Simulation summary

DFT-PBEsol gives Cu2NbVO6 [R3] a mean atomic volume of 10.4 Å^3/atom.